Computed values

Within HSE06, Fe substituting for In in La3InO6 (Cmc21) (1 in 4) is found to have a substitutional energy of -0.9 eV.

Within PBEsol, a neutral Sc-on-Ga antisite in Sc4AgZnGa2 (R-3m) (32-atom cell) is found to have an electronic density of states near the Fermi level (within about 0.4 eV) of 0.955 states/eV per atom.

HfCuGe2 (P4/nmm) was studied in rev-vdW-DF2 (remark: doubtful: it includes the strain energy of another functional's geometry), where its formation energy equals -0.4 eV atom⁻¹.

Rh7Pt (Fm-3m, cubic) was studied in r2SCAN, where its electronic density of states near the Fermi level (within about 0.4 eV) equals 1.362 states/eV per atom.

A neutral Sn vacancy in SnSi9 (I-4) (40-atom cell) was studied in PBEsol (remark: doubtful: the moment doesn't fit the electron count, so bands are partly filled on this k-mesh), where its total magnetization of the cell equals 1.749 μB and its largest single-site spin moment (m_max) equals 0.106 μB.

Within r2SCAN, copper-site cobalt (Co_Cu) (4-fold site) in Ca2MgCu3As4 (C222, orthorhombic) (1 in 9) is found to have an a-axis length of 5.977 angstrom, a cell length b of 6.012 angstrom, a unit-cell edge length c of 10.37 angstrom, a mean dopant-site bond length (CN = 4) of 2.568 angstrom and a ΔV_atom/V_atom of -0.138 %.

Within r2SCAN, the (010) surface of Ba3Au4 (Immm) (11.7 Å film) is found to have a mean nearest-neighbour (NN) spacing of 3.047 angstrom, a geometric slab thickness excluding atomic radii of 9.575 angstrom and a shortest interatomic distance of 2.746 angstrom.

Co3Ni2AgAl15 (Cm, monoclinic) was studied in optB88-vdW (remark: doubtful: it includes the strain energy of another functional's geometry), where its formation energy equals -0.2 eV atom⁻¹.

CuAgIn4Sb2Se4 (C222, orthorhombic) was studied in BEEF-vdW, where its calculated energy gap equals 0.0 eV.

A (010) slab of La3Pt4Ge2 (C2/m, monoclinic) (8.6 Å film) was studied in HSE06, where its work function equals 3.7 eV.

Indium-site lead (Pb_In) in ScNi9In2 (C2/m, monoclinic) (1 in 6) was studied in PBEsol, where its electronic density of states near the Fermi level (within about 0.4 eV) equals 1.144 states/eV per atom, its spin polarization near EF equals -17.59 %, its total magnetization of the cell equals 5.678 μB and its largest single-site spin moment (m_max) equals 0.280 μB.

A neutral tin-on-zinc antisite defect (Sn_Zn) in TiNbZnSn (Pmmm, orthorhombic) (32-atom cell, from the pure elements) was studied in r2SCAN+SOC, where its formation energy equals 0.8 eV.

Within r2SCAN, Na substituting for Sr (6-fold site) in Sr3Ga2As4 (C2/c) (1 in 12) is found to have an a-axis length of 13.59 angstrom, a cell length b of 10.53 angstrom, a unit-cell edge length c of 6.734 angstrom, a mean dopant-site bond length (CN = 6) of 3.117 angstrom and a ΔV_atom/V_atom of -1.157 %.

Y2Mn3FeGe4 (C222) was studied in PBEsol, where its density ρ equals 7.167 g/cm³, its mean nearest-neighbour (NN) spacing equals 2.509 angstrom, its a-axis length equals 5.468 angstrom, its cell length b equals 10.68 angstrom, its unit-cell edge length c equals 5.467 angstrom and its mean interatomic distance between manganese and its 4 nearest neighbouring atoms equals 2.386 angstrom.

Within PBEsol, a (100) slab of Zn3Se2Te (I-4m2, tetragonal) (6.1 Å film) is found to have an E_vac − E_CBM of 3.8 eV.

Within HSE06, a neutral copper vacancy (V_Cu) in IrCu2Al3 (P4/mmm, tetragonal) (24-atom cell) is found to have an electronic density of states near the Fermi level (within about 0.4 eV) of 0.253 states/eV per atom.

Within r2SCAN, NbMo4CuAl2 (Pm, monoclinic) is found to have a volume of 15 Å³ per atom.

A neutral chromium vacancy (V_Cr) in Ta2CrC3 (P-3m1, trigonal) (48-atom cell) was studied in HSE06, where its electronic density of states near the Fermi level (within about 0.4 eV) equals 0.181 states/eV per atom, its spin polarization near EF equals 3.07 %, its total magnetization of the cell equals 16.7 μB and its largest single-site spin moment (m_max) equals 2.540 μB.

Ca3Pd2Ag (P4/mmm, tetragonal) was studied in r2SCAN, where its formation energy equals -0.6 eV atom⁻¹.

Within mBEEF, a (10-11) slab of Nb2W5 (R-3m, rhombohedral) (7.6 Å film) is found to have an electronic density of states near the Fermi level (within about 0.2 eV) of 0.883 states/eV per atom.

Silver-site lithium (Li_Ag) in Mg2Sc3Ag (P4/mmm, tetragonal) (25% Li) was studied in rVV10, where its electronic density of states near the Fermi level (within about 0.4 eV) equals 1.154 states/eV per atom.

Within HSEsol, the (110) surface of Ru2GeSi (Fm-3m) (8.4 Å film) is found to have a work function of 4.9 eV.

Within PBEsol, zinc-site silver (Ag_Zn) in FrZnAs (P-6m2, hexagonal) (1 in 12) is found to have a substitutional energy of 0.8 eV.

Within r2SCAN+rVV10, a (100) slab of Nb8Ni (I4/mmm, tetragonal) (14.3 Å film) is found to have a work function of 3.7 eV.